Computed values

MS-B86bl predicts that Te substituting for B in Ni2B (I4/mcm) (1 in 8) (remark: doubtful: it includes the strain energy of another functional's geometry) has a substitutional energy of 3.8 eV.
r2SCAN predicts that substitutional Ru on the Ge site (RuGe) in hexagonal Bi2Ge3O9 (#176) (1 of 6 replaced) has a computed widest band gap in the vicinity of the Fermi level of 1.393 eV and a computed highest occupied to lowest unoccupied eigenvalue gap of 1.393 eV.
HSE06 gives a thin (100)-oriented layer of CuZn2Al (with a thickness of about 9 Å, orientation given in the ordered crystal's own axes) a computed electronic band gap of 0.0 eV.
r2SCAN predicts that the neutral Y vacancy (VY) in monoclinic NaYCoWO6 (#4) (40 atoms per supercell, pure elements as reference) has a formation enthalpy of 10.2 eV.
PBEsol gives tetragonal silicon disulfide (#122) a ΔEf of -0.7 eV/atom. In experiments on SiS2 (Ibam), the formation enthalpy is -250.6 kJ/mol (298 K).
r2SCAN gives the (10-10) surface plane of hexagonal Y3Cu2In3 (#189) (12.9 Å thick film) a WF of 3.4 eV.
r2SCAN+rVV10 predicts that the (110) surface of Sn5SSe4 (I4/mmm) (11.8 Å film) has a specific surface energy of 0.2 J m-2.
PBEsol predicts that substitutional Al on the In site (AlIn) in orthorhombic Au4Zn3In (#51) (1 of 4 replaced) has a substitutional energy of -0.7 eV.
r2SCAN+SOC predicts that the (110) surface plane of orthorhombic AgCuAu2Sn2 (#67) (8.0 Å thick film) has a WF of 4.5 eV.
PBEsol gives orthorhombic SrTiB4 (#65) a DOS within ~0.4 eV of EF of 0.323 states/eV per atom.
r2SCAN predicts that tetragonal Y8InSe4 (#87) has a lattice parameter a of 13.40 Å, a c lattice constant of 3.981 Å, a calculated density of 5.301 g/cc, a ⟨dNN⟩ of 2.862 Å and a closest atom–atom distance of 2.811 Å.
ωB97X predicts that tetradymite-type Bi2Te2Se (#166) has a computed widest band gap in the vicinity of the Fermi level of 4.651 eV and a computed highest occupied to lowest unoccupied eigenvalue gap of 4.651 eV. In experiments on it, the band gap is 0.3 eV.